At the DFT-r2SCAN level, Cl at an interstitial site (Cl_i) in tantalum heminitride in P-31m, #162 (other low-energy Cl position, neighbour shell 6 Ta/1 N, with host N displaced from ideal sites, 2.06 Å from the nearest ideal Ta site) (remark: not checked against measurements; the lowest interstitial has a host atom off its site, which may take a high barrier to reach) shows an E − E_ref (no ZPE, ref. = most stable site in r2SCAN, with Cl adjacent to 6 Ta + 1 N and host N moved off-lattice) of 0.08 eV.